First-principles data

When the etch step (*O)SiF3 + HF(g) + HF(g) → *OH + HF(g) + SiF4(g) (HF breaking the last Si-O back bond, with a second HF as the proton's relay; once the site has reacted with 1 HF) on hydroxylated low-quartz SiO<sub>2</sub>(0001) with 9.7 geminal Si-OH per nm² (lateral cell area of 1.44 nm²) is calculated with r2SCAN+rVV10, the ZPE correction to the coadsorption energy of the two reactant molecules before reaction is 0.17 eV.